First-principles data

We ran HSEsol on V4CuRe3As4 in I4mm (remark: doubtful: the cell and its end members may not have kept one structure) and found that its ΔE_mix vs. P4/nmm VCuAs and P4/nmm VReAs is -65.58 meV atom⁻¹.
We ran PET-MAD-S 1.6 (machine-learned potential) on V4ReCu3As4 in I4mm (remark: doubtful: the cell and its end members may not have kept one structure) and found that its ΔE_mix vs. P4/nmm VCuAs and P4/nmm VReAs is -18.28 meV atom⁻¹.